| compound | symmetry | case | method | H2 adsorption energy ΔE_ads in the molecular state from r2SCAN [eV] |
|---|---|---|---|---|
| orthorhombic TiGeO4 | Cmmm, orthorhombic | (100) surface | DFT-r2SCAN | -0.10 |